formula; method; remark; result
one Ta atom on free-standing monolayer 1H-TaS2 with one Ta vacancy; r²SCAN+rVV10 on rev-vdW-DF2 geometries; "this method missed its lab check; noisy, as this method makes the sheet falsely magnetic"; "E_bind at the most favourable binding site, free-atom reference, positive when bound 14.23 eV; energy relative to an adatom on the pristine sheet at its deepest site -7.28 eV"
lone potassium (K) atom on free-standing monolayer h-BN with a six-atom vacancy cluster forming one ring; r²SCAN+rVV10; this method missed its lab check; "E_bind at the most favourable binding site, free-atom reference, positive when bound 3.37 eV; formation energy at the most stable site, referenced to bulk K -2.44 eV; energy relative to an adatom on the pristine sheet at its deepest site -3.17 eV"